Calculated properties

Formula, System, Theory, Mean bond distance of Hf to its bonded neighbours [Å]
P21/c monoclinic phase of Hf0.5Zr0.5O2 with Al dopants at 6.25% of cation sites and charge-neutralizing O vacancies at 1.56% of sites, "Hf15Zr15Al2O63 SQS supercell, one configuration, matched to the polar phase's (001) plane at +1% biaxial strain, own lowest-energy orientation", r2SCAN+rVV10, 2.115